First-principles data

formula & symmetry & functional & result \\
\hline
trigonal KSrLaTi₂ReO₉ & P3m1 & r2SCAN+U & gain of a spin spiral over the lowest collinear order 11.2 meV per magnetic atom; twist of the spin spiral 431 ° per nm; period of the spin spiral 8 Å; angle from collinear of the spiral's nearest spins that turn 60 ° \\
rhombohedral Mg₄VO₅ & R3̄m & r2SCAN+U & gain of a spin spiral over the lowest collinear order 10.1 meV per magnetic atom; twist of the spin spiral 403 ° per nm; period of the spin spiral 9 Å; angle from collinear of the spiral's nearest spins that turn 60 ° \\
orthorhombic Fe₁₄CoGe & Cmmm & DFT-r2SCAN & gain of a spin spiral over the lowest collinear order 0.0 meV per magnetic atom; share of a twist's cost that competing couplings take away 30 %; angle from collinear of the spiral's nearest spins that turn 0.00 °; twist of the spin spiral 0 ° per nm \\
tetragonal Y₂Mo₂O₇ & I4₁/a & r2SCAN+U & gain of a spin spiral over the lowest collinear order 0.0 meV per magnetic atom; share of a twist's cost that competing couplings take away 10 %; angle from collinear of the spiral's nearest spins that turn 0.00 °; twist of the spin spiral 0 ° per nm \\
orthorhombic CuGeO₃ & Pmma & r2SCAN+U & gain of a spin spiral over the lowest collinear order 0.0 meV per magnetic atom; twist of the spin spiral 0 ° per nm; angle from collinear of the spiral's nearest spins that turn 0.00 °; share of a twist's cost that competing couplings take away 80 % \\
monoclinic FeSc₄SbO₁₀ & Pm & r2SCAN+U & gain of a spin spiral over the lowest collinear order 4.1 meV per magnetic atom; twist of the spin spiral 241 ° per nm; period of the spin spiral 15 Å; angle from collinear of the spiral's nearest spins that turn 42 ° \\
YCu2O4 & C2/c & r2SCAN+U & gain of a spin spiral over the lowest collinear order 0.0 meV per magnetic atom; share of a twist's cost that competing couplings take away 30 %; angle from collinear of the spiral's nearest spins that turn 0.00 °; twist of the spin spiral 0 ° per nm \\
trigonal TiFe₂Ir₃ & P3̄m1 & DFT-r2SCAN & gain of a spin spiral over the lowest collinear order 0.0 meV per magnetic atom; twist of the spin spiral 0 ° per nm; angle from collinear of the spiral's nearest spins that turn 0.00 ° \\
FeGaO3 & C2/m & r2SCAN+U & gain of a spin spiral over the lowest collinear order 8.4 meV per magnetic atom; twist of the spin spiral 300 ° per nm; period of the spin spiral 12 Å; angle from collinear of the spiral's nearest spins that turn 88 ° \\
Ba6Ni3Sc2IrO18 & P3m1 & r2SCAN+U & gain of a spin spiral over the lowest collinear order 2.4 meV per magnetic atom; period of the spin spiral 9 Å; angle from collinear of the spiral's nearest spins that turn 60 °; twist of the spin spiral 420 ° per nm \\
Zn5FeScO8 & R3m & r2SCAN+U & gain of a spin spiral over the lowest collinear order 14.8 meV per magnetic atom \\
orthorhombic MnPdAs & Pnma & DFT-r2SCAN & gain of a spin spiral over the lowest collinear order 0.0 meV per magnetic atom; twist of the spin spiral 0 ° per nm; angle from collinear of the spiral's nearest spins that turn 0.00 ° \\